Computed values

beta-Sn by r²SCAN -> density 7.15 g/cm³, energy above competing phases 126 meV/atom, cohesive energy 3.13 eV/atom, states at Fermi level 0.44 per eV per atom [experiment: density = 7.3 g/cm³ (white tin, 293 K), cohesive energy = 300.7 kJ/mol (298 K, enthalpy of atomisation at 298.15 K)]
LiFePO4 (Pnma) by r²SCAN -> density 3.64 g/cm³, energy above competing phases 3 meV/atom, cohesive energy 5.22 eV/atom [experiment: density = 3.45 g/cm³ (triphylite)]